Calculated properties

DFT-PBEsol predicts that ScCoPdSn in P4/nmm has a volume of 16 Å³ per atom.

DFT-r2SCAN predicts that ScWGe2 in Pnnm has a theoretical density of 8.96 g/cm^3, a ΔE vs. competing phases of 42 meV atom⁻¹, an energy of cohesion of 5.34 eV/atom and a N(EF) of 0.32 per eV per atom.

DFT-r2SCAN predicts that Mn2HgCd in Fm-3m has a volume of 18 Å³ per atom.

DFT-r2SCAN predicts that Fe3GaAl in R-3m has a ΔHf of -0.1 eV/atom.

DFT-r2SCAN gives Sc2GaP in Cmcm a computed band gap of 0.0 eV.

r²SCAN+rVV10 gives IrWSe5 in P-1 a volume of 21 Å³ per atom.

DFT-r2SCAN gives AgTiNbO5 in Pnma a volume of 13 Å³ per atom.

DFT-r2SCAN gives Co2PdGa3 in P-3m1 a ΔHf of -0.3 eV/atom.

DFT-r2SCAN predicts that Ti12MnAl3 in P-6m2 has a computed band gap of 0.0 eV.

DFT-r2SCAN predicts that LaTi2N3 in I4/mmm has a ΔHf of -1.6 eV/atom.

r²SCAN+U gives Ru2WO6 in P321 a highest magnetic moment on any atom of 0.64 μ_B, a spontaneous magnetization of 0.24 T and an energy of the lowest non-ferromagnetic order relative to the ferromagnetic state of 1 meV per magnetic atom.

r²SCAN+U gives Cu3GeSi2O9 in P21/m a computed min. direct gap of 2.61 eV.

r²SCAN+rVV10 predicts that the (01-12) surface plane of K2Sb2Te3 in R-3m (remark: perhaps lowered by a distortion) has a surface energy σ of 0.1 J/m².

r²SCAN+rVV10 predicts that Ge3MoSe6 in P-1 has a computed min. direct gap of 0.16 eV.

DFT-r2SCAN predicts that Y4B in Cmmm has a volume of 30 Å³ per atom.

DFT-r2SCAN gives Pd6BiSe2 in I4mm a bulk modulus of 99 GPa.

DFT-r2SCAN predicts that SrMg2Ge in P42/mmc has a theoretical density of 2.95 g/cm^3, a ΔE vs. competing phases of 200 meV atom⁻¹, an energy of cohesion of 2.55 eV/atom and a N(EF) of 0.34 per eV per atom.

DFT-PBEsol predicts that Ir2ReO6 in P42/mnm (remark: the magnetic order is undecided) has a highest magnetic moment on any atom of 0.29 μ_B, a spontaneous magnetization of 0.07 T, a magnitude of the spin polarisation P at the Fermi energy of 10 % and an energy of the lowest non-ferromagnetic order relative to the ferromagnetic state of 1 meV per magnetic atom.

DFT-HSE06 predicts that CuZnGaS3 in P21 has a computed band gap of 2.5 eV.

DFT-r2SCAN gives HfNbWFe3 in R3m a ΔHf of -0.1 eV/atom.

DFT-r2SCAN predicts that TaWNi6 in Pmm2 has a rigidity modulus of 99 GPa and an E-modulus of 263 GPa.

DFT-r2SCAN predicts that Mg3Co4Ge3 in I4/mmm has a computed band gap of 0.0 eV.

DFT-r2SCAN predicts that RbFe4Sb12 in Im-3 has a magnetization M of 0.0 μB per atom.

r²SCAN+DMFT at 600 K with a fixed double counting, paramagnetic predicts that FeNi2 in Cmmm (double counting: fixed, bands: r2scan, kelvin: 600) has a DMFT spectral gap in the paramagnetic state of 0.0 eV, a largest long-lived local moment of the paramagnet along a single axis from dynamical mean-field theory of 2.31 μ_B and a maximum root-mean-square z component of the instantaneous local moment in DMFT of 2.63 μ_B.